Simulation summary

When Pd2Mg3Ca2 (#12) (-1% biaxial strain in the (001) plane) is calculated with DFT (PBEsol), the lowest ω_opt(Γ) (< 0 if imaginary) is 76.69 1/cm.
We ran r2SCAN meta-GGA on SnGe5Si2 (#35) (+3% biaxial strain in the (001) plane) and found that its density of states N(E) averaged over approximately EF ± 0.2 eV is 0.018 states/eV per atom, its energy relative to the unstrained structure is 16.73 meV/atom and its average in-plane stress (σxx + σyy)/2 (tensile > 0) is 3.634 GPa.
When HfMgN2 (#166) is calculated with DFT-LDA, the volume per atom is 11 Å3/atom.
When ZnSc2 (#139) is calculated with PET-OMAD-S (machine-learned potential), the heat of formation is -0.2 eV atom⁻¹.